Computed values

We ran PBEsol on HSE06 geometries on a Si dopant on an Al site next to an interstitial H atom in α-Al₂O₃ in R3̄c (charge +1, spin 1/2, about C1 symmetry, nucleus: O with 4 Al at 1.85 to 2.00 Å and 1 H at 2.03 Å, 2.03 Å from the atom with the most spin) (remark: this charge is never the stable one) and found that its isotropic hyperfine interaction with the oxygen-17 nucleus is -38.4 MHz, its ¹⁷O dipolar hyperfine coupling T (A∥ = a_iso + 2T) is -10.0 MHz, its CQ(¹⁷O) is 2.06 MHz and its site spin magnetisation (Voronoi-cell integration) is 0.058 electrons.

When an Al dopant on a Si site next to a C dopant on a Si site in low quartz (O₂Si) (charge 0, spin 1/2, about C1 symmetry, nucleus: O with 1 Si at 1.66 Å, with the most spin) is calculated with DD-PBE0 on HSE06 geometries, the isotropic hyperfine interaction with the oxygen-17 nucleus is -49.3 MHz, the ¹⁷O dipolar hyperfine coupling T (A∥ = a_iso + 2T) is -137 MHz, the CQ(¹⁷O) is -16.0 MHz and the site spin magnetisation (Voronoi-cell integration) is 0.952 electrons.

When Al on Si's site next to interstitial H in Si2N2O in Cmc21 (charge -1, spin 1/2, about C1 symmetry, nucleus: O with 2 Si at 1.61 to 1.63 Å, 2.46 Å from the atom with the most spin) is calculated with r²SCAN on HSE06 geometries (remark: this charge is never the stable one; in a test radical the isotropic part was over 25% off the all-electron value), the isotropic hyperfine interaction with the oxygen-17 nucleus is -18.1 MHz and the ¹⁷O dipolar hyperfine coupling T (A∥ = a_iso + 2T) is -3.94 MHz.

When a Cu dopant on a Hf site in monoclinic HfO₂ (charge -1, spin 1, about C1 symmetry, nucleus: O with 1 Cu at 1.92 Å and 2 Hf at 2.03 to 2.10 Å, 1.92 Å from the atom with the most spin, mean of 2 alike) is calculated with hybrid DFT (HSE06) (remark: the ground state is unsure), the isotropic hyperfine interaction with the oxygen-17 nucleus is -34.0 MHz, the ¹⁷O dipolar hyperfine coupling T (A∥ = a_iso + 2T) is -14.4 MHz, the CQ(¹⁷O) is -4.82 MHz, the asymmetry parameter η is 0.32, the site spin magnetisation (Voronoi-cell integration) is 0.173 electrons and the s contribution to the site's PAW-sphere spin magnetisation is 0.009 electrons.